Simulation summary

Formula & Space group & System & Method & Remark & Result & measured \\
\hline
CrP & P63/mmc & - & PBEsol+DMFT & - & theoretical band gap 0.00 eV & - \\
NiMoAs$_2$ & P6$_3$/mmc & - & MACE-MPA-0 (machine-learned potential) & - & volume 15.5 Å³/atom & - \\
Fe$_4$CoIr$_7$ & Cmmm & - & MACE-MPA-0 (machine-learned potential) & not the ground state & volume 13.5 Å³/atom & - \\
LuScNi$_2$Al$_4$ & Amm2 & periodic 1/1 multilayer & SevenNet-l3i5 (machine-learned potential) & - & elastic Debye temperature 338.7 K & - \\
HfMn$_4$Zn & F$\bar{4}$3m & - & PBEsol+SOC & - & density of states within about 0.4 eV of the Fermi level 1.245 states/eV per atom & - \\
1T-NbS$_2$ & - & - & r²SCAN+D3(BJ) & - & formation energy -1.26 eV/atom & NbS2 (phase not stated): formation enthalpy -356 kJ/mol (298.15 K) \\
CsKRbAu$_3$As$_2$ & R3m & periodic 1/1 multilayer & OFR2 & doubtful & mean electron effective mass 0.33 m_e & - \\
KGaOTe & Pmm2 & - & DFT-PBEsol & - & volume 25.3 Å³/atom & - \\
CaRhGeN & P4/nmm & - & DFT-PBEsol & - & formation energy -0.78 eV/atom & - \\
Ti$_2$Cu$_5$Ni$_5$ & Pmmm & periodic 1/1 multilayer & DFT-HSE06 & - & volume 11.8 Å³/atom & - \\
HfTiCSi & Pm & - & DFT-r2SCAN & - & formation energy -0.81 eV/atom & - \\
TiRh$_2$ & C2/m & - & DFT-r2SCAN & - & density of states within about 0.4 eV of the Fermi level 0.706 states/eV per atom & - \\